Simulation summary

Formula & Space group & Case & Functional & Density of states within about 0.4 eV of the Fermi energy [states/eV per atom] \\
\hline
Ti2RuAl3 & P6_3/mmc, No. 194 & v(Ti)^{×}, supercell of 36 atoms & PBEsol & 0.861 \\